BaAlSn3 [I4mm] by r2SCAN → permittivity at 633 nm (ε1) 2.2, permittivity at 633 nm (ε2) 22
Au2SbY5 [I4/mcm] by r2SCAN → permittivity at 633 nm (ε1) -2.7, permittivity at 633 nm (ε2) 12
MoTa2V [Fm-3m] by r2SCAN → permittivity at 633 nm (ε1) 2.7, permittivity at 633 nm (ε2) 17
Ni5Si2Sr [Immm] by r2SCAN → permittivity at 633 nm (ε1) -7.8, permittivity at 633 nm (ε2) 17